Formula & Symmetry & System & Functional & Mean density of states in a window of roughly ±0.4 eV centred on EF [states/eV per atom] \\
\hline
hafnium indium nitride (Hf3InN2) & No. 194 & Al substitutional on In (AlIn), site fraction 1/6 & r2SCAN & 0.402 \\